Formula  Symmetry  Case  Functional  Remark  Result
Ag4Sc4Cd3InAl4  Immm  -  r2SCAN-L  -  mean density of states in a window of roughly ±0.4 eV centred on E<sub>F</sub> 0.660 states/eV per atom
Au5Cu4Ga2  C2/m  -  PBEsol  -  volume 14.7 A^3/atom
Cu$_{2}$PrSi$_{2}$ (100)  I4/mmm  d$_{slab}$ = 4.0 Å  PBEsol  -  electron work function 3.87 eV
LaAgCdP2  P3m1  neutral Cd vacancy, 45-atom cell, from the pure elements  r2SCAN+D3(BJ)-ATM  -  E<sub>f</sub> 2.33 eV
ordered Cd<sub>0.8</sub>Zn<sub>0.2</sub>S<sub>0.8</sub>Se<sub>0.2</sub>  Cm  neutral cadmium vacancy defect (v<sub>Cd</sub>) (site 3 of 4), 30-atom cell  HSE06  -  computed largest spacing between adjacent energy levels near the Fermi level 1.956 eV; computed E<sub>gap</sub> (HOMO-LUMO) 0.000 eV
InCrO<sub>2</sub>  R-3m  substitutional thallium impurity at the indium site (Tl<sub>In</sub>), 1 in 7  LDA  -  mean density of states in a window of roughly ±0.4 eV centred on E<sub>F</sub> 0.414 states/eV per atom; spin polarization around the Fermi energy 76.54 %; total spin magnetic moment of the cell 19.45 Bohr magnetons; highest spin magnetic moment among all atomic sites 2.655 Bohr magnetons
CsScCdBr6  P312  S substituting for Br, 1 in 18  HSE06  -  computed largest spacing between adjacent energy levels near the Fermi level 2.041 eV; computed E<sub>gap</sub> (HOMO-LUMO) 1.832 eV; total spin magnetic moment of the cell 1 Bohr magnetons; highest spin magnetic moment among all atomic sites 0.706 Bohr magnetons
La<sub>2</sub>Ni  C2/m  (110)-oriented surface, 14.0 Å film  PBEsol  -  mean density of states in a window of roughly ±0.2 eV centred on E<sub>F</sub> 1.293 states/eV per atom
RuIn3  -  (100) film, about 7 Å thick, with Ga for the outermost In  HSEsol+SOC  -  computed band gap 0.00 eV
Y<sub>2</sub>AuAg<sub>3</sub>  P4mm  (110)-oriented surface, 10.4 Å film  r2SCAN  -  surface formation energy 1.03 J/m2
Pt3In  P63/mmc  (0001) surface, 6.9 Å film  HSE06  -  electron work function 5.15 eV
SrScSn  P4/nmm  (100)-oriented surface, 7.2 Å film  HSE06  -  electron work function 3.13 eV
Ga5AlP4As2  Cm  (010) surface, 11.7 Å film  HISS+SOC  doubtful: it includes the strain energy of another functional's geometry  surface formation energy 0.83 J/m2
CaPb<sub>2</sub>Br<sub>6</sub>  -  substitutional selenium impurity at the bromine site (Se<sub>Br</sub>) (next to 3 Pb) in a sheet, 1 in 18  r2SCAN+rVV10  -  total spin magnetic moment of the cell 1 Bohr magnetons; highest spin magnetic moment among all atomic sites 0.433 Bohr magnetons
Ta<sub>3</sub>Ge<sub>2</sub>  P4/mbm  (100)-oriented surface, 13.6 Å film  WC  -  electron work function 4.44 eV
Sr<sub>3</sub>Ir<sub>2</sub>Ga<sub>4</sub>  C2/m  -  HSE12s  -  mean density of states in a window of roughly ±0.2 eV centred on E<sub>F</sub> 0.495 states/eV per atom
BaPdP  I4<sub>1</sub>md  (110)-oriented surface, 12.4 Å film  r2SCAN+SOC  doubtful: it includes the strain energy of another functional's geometry  surface formation energy 0.67 J/m2
Nb5Mo  P4/mmm  -  OFR2  -  mean density of states in a window of roughly ±0.4 eV centred on E<sub>F</sub> 1.222 states/eV per atom
ordered Hf<sub>0.75</sub>Ti<sub>0.25</sub>Se<sub>2</sub>  P1  -  MS0  doubtful: it includes the strain energy of another functional's geometry  formation energy referenced to the Pca21 phases of HfSe<sub>2</sub> and TiSe<sub>2</sub> 6.734 meV/atom
Ni9PbGe2  P-3m1  -  r2SCAN  doubtful: the average over energy may be far from the value at the Fermi level itself, and can even change the other way  mean density of states in a window of roughly ±0.4 eV centred on E<sub>F</sub> 0.721 states/eV per atom
copper thiophosphate  P-43m  -  MGGAC  -  mean density of states in a window of roughly ±0.4 eV centred on E<sub>F</sub> 0.111 states/eV per atom
VWTaC<sub>3</sub>  P3m1  (11-20)-oriented surface, 7.6 Å film  HSE06  -  mean density of states in a window of roughly ±0.2 eV centred on E<sub>F</sub> 0.305 states/eV per atom
InGa<sub>3</sub>BP<sub>5</sub>  R3m  -  PBEsol  -  minimum optical phonon frequency ω<sub>min</sub> at the Γ point (imaginary modes negative) 46.49 1/cm
Ti<sub>3</sub>MoGa<sub>2</sub>  P4/mmm  (110)-oriented surface, 11.3 Å film  HSE06  -  mean density of states in a window of roughly ±0.2 eV centred on E<sub>F</sub> 0.541 states/eV per atom